According to r²SCAN, the neutral As vacancy in As3 Sc8 Si1 Te4 in R-3m (32-site supercell) has a mean outward shift of the defect site's first shell of neighbours of 0.041 Å and a largest shift of a host atom of 0.061 Å. According to HSE06, neutral As on the Al site (site 4 of 7) in ordered In0.125Al0.875P0.75As0.25 in Cm (32-site supercell) has a mean outward shift of the defect site's first shell of neighbours of 0.113 Å and a largest shift of a host atom of 0.131 Å. At the r²SCAN level, neutral Nb on the Hf site in Hf2 Nb1 Si8 Ti1 in C222 (36-site supercell) shows a mean outward shift of the defect site's first shell of neighbours of -0.024 Å and a largest shift of a host atom of 0.032 Å. At the r²SCAN level, the neutral Sc vacancy (next to 2 C and 1 O) in C3 O1 Sc8 in R-3m (48-site supercell) shows a mean outward shift of the defect site's first shell of neighbours of 0.200 Å and a largest shift of a host atom of 0.204 Å.